Calculated properties

Formula; Space group; Theory; Remark; Result
In₃Co₂La₉; P-3m1, trigonal; r²SCAN; metallic, and in good metals electrons carry most of the heat; "B/G 1.78; longitudinal elastic wave velocity (vl) 3.20 km/s; transverse sound velocity 1.81 km/s; average speed of sound 2.02 km/s; Debye temperature 191 K; amorphous limit of the lattice thermal conductivity 0.38 W/m-K"
Pb₂RbF₇; Cmmm, orthorhombic; r²SCAN; -; "optical absorption per unit volume of a small spherical particle in water between 400 and 700 nm 1.6 μm²/μm³; optical absorption per unit volume of a small spherical particle in water between 700 and 1350 nm 32 μm²/μm³"
TaLiCs₂Se₄; Fddd, orthorhombic; r2SCAN+rVV10; -; "Vzz(Se) 1.42 ×10²¹ V/m²; asymmetry parameter η of the Se EFG tensor 0.42"
Mn₅Mo; F-43m, cubic; r²SCAN; -; "reflectivity at 450 nm 60 %; reflectivity at 550 nm 63 %; reflectivity at 633 nm 65 %; reflectivity at 650 nm 65 %"